Calculated properties

crystal  space group  functional  result
4H-Cu  P6_3/mmc  r2SCAN+rVV10  density of states within about 0.2 eV of the Fermi level 0.297 states/eV per atom; mean Fermi velocity 10.68 10⁵ m/s
Nb3Pt4  I4/mmm  r2SCAN-L  density of states within about 0.2 eV of the Fermi level 0.629 states/eV per atom